vacuum-separated Hf₀.₅Zr₀.₅O₂ (001) slab containing 6 cation planes and constructed from the antipolar orthorhombic structure (space group Pbca), indexed on a 10.0 × 5.2 × 5.1 Å cell, Hf and Zr in alternate planes, bare, doped with 1 Ge for Hf per 53 Å² cell, dopants in the middle layers
functional: PBEsol on r²SCAN+rVV10 geometries
remark: not checked against measurements
solution energy E_sol of Ge from rutile-type GeO₂, with release of monoclinic HfO₂: 0.939 eV per Ge
unsigned change in vacuum-level step relative to the undoped film: 0.10 eV